First-principles data

LiIr3Ge2 in Pnma, (210) surface; r2SCAN; surface energy: 1.48 J m⁻²
Ni₅PtZn₂ in I4/mmm, (100) surface plane; r²SCAN+rVV10; surface energy: 2.30 J m⁻²
Li₈Co₇IrC₃₂O₃₂ in P-43m, (100) surface plane, spin-unpolarized; r2SCAN; surface energy: 0.20 J m⁻²
BaNiAs2 in Cmcm, (010) surface, no spin; r2SCAN; surface energy: 0.57 J m⁻²
LiLa4Ni in F-43m, (110) surface, no spin; r2SCAN; surface energy: 0.80 J m⁻²
NiV2O6 in P-1, (110) surface; r²SCAN+U; surface energy: 0.56 J m⁻²
Sc₂Re₃Os in P6₃/mmc, (11-22) surface plane; r2SCAN; surface energy: 2.78 J m⁻²
Zr₂W₃Re in P4₃32, (110) surface plane; r2SCAN; surface energy: 3.18 J m⁻²
Hf₄TaC₄N in I4/m, (310) surface plane; r2SCAN; surface energy: 1.74 J m⁻²
MoGa2 in Fddd, (001) surface; r2SCAN; surface energy: 1.58 J m⁻²
NaBa4Cu3S4F4 in P-42m, (110) surface; r2SCAN; surface energy: 0.68 J m⁻²
Sc₂TaS₆ in R-3, (11-23) surface plane; r²SCAN+D4; surface energy: 0.35 J m⁻²
Pr₂Os₂I in P6₃/mmc, (0001) surface plane; r²SCAN+rVV10; surface energy: 0.54 J m⁻²
SrLaGaO₄ in Cmcm, (100) surface plane; r2SCAN; surface energy: 1.15 J m⁻²
VRe₂N₂ in P6₃/mmc, (10-12) surface plane; r2SCAN; surface energy: 3.05 J m⁻²
La3Mg3Ni2Zn in P-62m, (0001) surface, no spin; r2SCAN; surface energy: 0.97 J m⁻²